{"formula": "In₄Sb₄SeSTe₁₀", "sg": "P1", "xc": "PBEsol+D3(BJ)", "remark": "doubtful: it includes the strain energy of another functional's geometry", "alloy formation enthalpy from the Cm parent compounds In₂Sb₂SeTe₅ and In₂Sb₂STe₅ [meV atom⁻¹]": 0.195}